With HSE06, we obtain for orthorhombic PbLuAuSe₃ (Cmc2₁) a calculated Eg of 1.52 eV.
Calculations on EuCdSi (P63/mmc) with r²SCAN yield a shear elastic modulus of 34.5 GPa and an E of 83 GPa.
Calculations on rhombohedral RbI₇ (R3m) (treated as non-magnetic) with r²SCAN yield a heat of formation of -0.35 eV/atom.
With PBE, we obtain for ScZrCo2Ga2 (Pmn21) a net magnetic moment μ of 0.00 μ_B/atom.
With r²SCAN, we obtain for orthorhombic LiZnSbO₄ (Imma) a heat of formation of -1.75 eV/atom.
Experimentally, Cs2Se (phase not stated) has a density of 4.39 g/cm³ (pycnometric) and a cohesive energy of 2.85 eV per atom (heats of formation). Calculations on Cs2Se (P42/mnm) with r²SCAN+rVV10 yield a crystal density of 3.24 g/cc and an E_coh per atom of 2.57 eV/atom.
Calculations on tetragonal ZrMn₃N (P4/mmm) with r²SCAN+rVV10 yield a crystal density of 6.59 g/cc, a formation energy ΔEcp relative to the most competing phases of 91 meV atom⁻¹, an E_coh per atom of 4.95 eV/atom and a total DOS at the Fermi energy of 0.51 per eV per atom.
With r²SCAN+D4, we obtain for triclinic Nb₃I₇ (P1̄) a net magnetic moment μ of 0.00 μ_B/atom.